Calculated properties

formula, space group, system, functional, remark, result
free pair of neutral gallium and osmium atoms, -, "lowest-energy electronic solution found, interaction potential in units of the bare nucleus–nucleus Coulomb energy", scalar-relativistic r²SCAN, "not checked against measurements; lacks spin-orbit coupling, which matters here", screening function (1.6 Å apart) 0.000429; screening function (1.8 Å apart) 8.42e-05; screening function (2 Å apart) -8.73e-05; screening function (2.2 Å apart) -0.000177
intermetallic LuNiAl4, #63, "structure optimized with r2SCAN, axes chosen so that b > c > a", DFT-PBEsol, -, mean Fermi velocity 6.31 ×10⁵ m/s
the gas-phase ion-pair formation e⁻ + Ru(allyl)(cod) → Ru(allyl)⁻ + cod⁺ + e⁻, -, "cod: 1,5-cyclooctadiene", r²SCAN-D4//ωB97X-D3(BJ), not checked against measurements; a ground state's spin is unsure; lacks the spin-orbit correction, thermochemical threshold energy at 0 K 11.14 eV
aqueous reaction CH3C(O)OOH + H8OSi4 (SMILES O[SiH]1[SiH2][SiH2][SiH2]1) → CH3COOH + H8O2Si4 (SMILES O[SiH]1O[SiH2][SiH2][SiH2]1), -, "purely implicit solvation in pure water, undissociated molecules at 1 M", PBE0-D3(BJ)/SMD//B3LYP-D4, checked against only a few measurements, Gibbs energy of reaction at 25 °C -524.1 kJ/mol
bare AlN(10-10), -, "ordered monolayer of the thiol C8H18S (R-SH → RS* + H*, R = octyl, H* on a surface anion), 3.24 molecules per nm², 1 per cell", optB88-vdW on rev-vdW-DF2 geometries, this kind of calculation missed its lab check; such changes were mostly too negative, "change in work function on coating (the step in the vacuum level, with no band bending) -0.89 eV"
gas-phase dissociative attachment (e + Mo(OH)2 → OH + Mo(OH)⁻), -, -, r²SCAN-D4//ωB97X-D3(BJ), not checked against measurements, thermochemical threshold energy at 0 K 3.70 eV
paired Sc_Al and O_N substituents at the 180° DW on (21-30) in wz-AlN, -, "IDB* inversion domain boundary, kinks every 2½ unit cells, wall step by motion of these kinks, defect charge +1, positions (0.333, 0.667, 0) and (0.667, 0.333, 0) in units of the nonpolar parent's lattice vectors, 1 defect per 82 Å² of wall", r²SCAN on r²SCAN+rVV10 geometries, "not checked against measurements; uncorrected for its images' field, which can attract the wall", barrier for the wall to step through the defect (easier direction) 0.376 eV; barrier for the wall to step through the defect (harder direction) 0.378 eV; highest overall climb for the wall to pass the defect (easier direction) 1.294 eV; highest overall climb for the wall to pass the defect (harder direction) 1.303 eV
reaction 14 Al(CH3)2Cl(g) + TiI4(g) → Al3Ti(s) + 7 Al(CH3)Cl2(g) + 4 AlI(g) + 21 CH3(g), -, -, rev-vdW-DF2, "this method missed its lab check, putting depositions too far uphill", electronic reaction energy 43.75 eV; reaction free energy with each gas at 1 bar (200 °C) 31.20 eV; reaction free energy with each gas at 1 bar (300 °C) 29.00 eV; reaction free energy with each gas at 1 bar (400 °C) 26.82 eV
"I-covered Cu(100) at a coverage of 1.0 I atoms/nm², starting from the clean surface", -, "reaction HI(g) → I(surface) + 1/2 H2(g), surface area of 1.01 nm² per cell", rev-vdW-DF2//r²SCAN+rVV10, r2SCAN+rVV10 missed its lab check, mean reaction energy (from zero up to this coverage) -1.87 eV
bare wurtzite ZnO(10-10), -, "ordered monolayer of the thiol C18H38S (R-SH → RS* + H*, R = octadecyl, H* on a surface anion)", BEEF-vdW on rev-vdW-DF2 geometries, this kind of calculation missed its lab check, "packing density with the lowest energy per molecule (out of 2.98, 3.98 and 4.47) 3.98 molecules/nm²"
"freestanding Hf0.5Zr0.5O2 membrane with (100) faces and 6 cation layers, derived from the polar oIII polymorph (Pca2_1)", -, "c-axis polarization, alternating hafnium and zirconium planes, uncovered surfaces", r²SCAN+rVV10, the same calculation in HSE06 missed its lab check; the k-mesh can miss a band edge, "ionisation energy (from the bulk band edge, polarization's positive face) 7.79 eV; ionisation energy (from the bulk band edge, polarization's negative face) 7.98 eV"
non-crystalline In–Ga–Zn oxide with [In]:[Ga]:[Zn] = 5:1:3, -, "In atom (with a share of the trapped electrons; neighbours O at 2.14, 2.18 and 2.20 Å; nearest metal In at 2.84 Å; 4.04 Å from the defect) at interstitial H (charge -1; as a hydroxyl; nearest metals Zn at 2.5 Å, Zn at 2.6 Å, Zn at 2.6 Å, In at 2.9 Å and In at 2.9 Å)", r²SCAN ΔSCF, "not checked against measurements; a learned potential made the glass; metals trap two of the electrons, and in HSE06 such forms are almost never as stable as charge +1; includes a lasting rearrangement of the glass; without the cell's charged background, about 0.2 eV higher per unit of positive charge", core-level In 3d binding-energy shift (relative to its element's mean in the defect-free film) 0.02 eV
[1-100] symmetric tilt grain boundary with boundary plane (33-68) in hcp Ru, -, -, LAK + Landauer transport, the same calculation in r2SCAN missed its lab check, specific resistance 0.667 fΩ m²; mean electron reflection probability 53.6 %; Landauer conductance per area 0.8033 ×10¹⁵ S/m²
a free-standing (111) film of 3 cation layers cut from cubic P-43m HfO2, -, "bare, held to its symmetry", HSE06 on r²SCAN+rVV10 geometries, this method missed its lab check; keeps its phase only while its symmetry is held; the k-mesh can miss a band edge, "ionisation energy (from the bulk band edge, face with the higher vacuum level) 8.39 eV; ionisation energy (from the bulk band edge, face with the lower vacuum level) 8.36 eV"
alpha-quartz silica, #154, cadmium-for-silicon substitution, DFT-HSE06, the host's gap may be too narrow, transition level above valence band (-1/-2) 3.23 eV; transition level below conduction band (-1/-2) 4.60 eV
beta-silicon nitride, -, "chromium-for-silicon substitution, charge -2, spin 2, about Cs symmetry, nucleus: Si with 4 N at 1.64 to 1.76 Å, 2.93 Å from the atom with the most spin, mean of 2 alike", DFT-HSE06, the isotropic part lacks core polarization, isotropic ²⁹Si hyperfine coupling a -6.14 MHz; axial ²⁹Si hyperfine coupling b (A∥ = a + 2b) -0.49 MHz